First-principles data

HSE06 gives monoclinic barium vanadium bromide (Ba2VBr6) (P2_1/c) a calculated VBM–CBM gap of 4.3 eV.